Computed values

With binary-encounter-Bethe (BEB) theory on Hartree-Fock orbitals with an ωB97M-V threshold, we obtain for gaseous InCl2(PH3) (name: dichloro(phosphine)indium) (remark: not checked against measurements) a 70 eV total electron ionisation (EI) cross-section of 14.8 Å², a 100 eV total electron ionisation (EI) cross-section of 14.2 Å², a 200 eV total electron ionisation (EI) cross-section of 11.1 Å², a 500 eV total electron ionisation (EI) cross-section of 6.47 Å² and a 1000 eV total electron ionisation (EI) cross-section of 3.93 Å².
With binary-encounter-Bethe (BEB) theory on Hartree-Fock orbitals with an ωB97M-V threshold, we obtain for gaseous GaCl(NEtMe) (name: chloro(ethylmethylamido)gallium) (remark: not checked against measurements) a 70 eV total electron ionisation (EI) cross-section of 16.0 Å², a 100 eV total electron ionisation (EI) cross-section of 15.6 Å², a 200 eV total electron ionisation (EI) cross-section of 12.5 Å², a 500 eV total electron ionisation (EI) cross-section of 7.52 Å² and a 1000 eV total electron ionisation (EI) cross-section of 4.64 Å².
Calculations on gaseous InMe(NH2)2 (name: diamido(methyl)indium) with binary-encounter-Bethe (BEB) theory on Hartree-Fock orbitals with an ωB97M-V threshold (remark: not checked against measurements) yield a 70 eV total electron ionisation (EI) cross-section of 12.3 Å², a 100 eV total electron ionisation (EI) cross-section of 12.1 Å², a 200 eV total electron ionisation (EI) cross-section of 9.89 Å², a 500 eV total electron ionisation (EI) cross-section of 6.01 Å² and a 1000 eV total electron ionisation (EI) cross-section of 3.71 Å².
Calculations on gaseous AsBr2 (name: arsenic dibromide) with binary-encounter-Bethe (BEB) theory on Hartree-Fock orbitals with an ωB97M-V threshold (remark: not checked against measurements) yield a 70 eV total electron ionisation (EI) cross-section of 11.6 Å², a 100 eV total electron ionisation (EI) cross-section of 10.7 Å², a 200 eV total electron ionisation (EI) cross-section of 7.93 Å², a 500 eV total electron ionisation (EI) cross-section of 4.39 Å² and a 1000 eV total electron ionisation (EI) cross-section of 2.60 Å².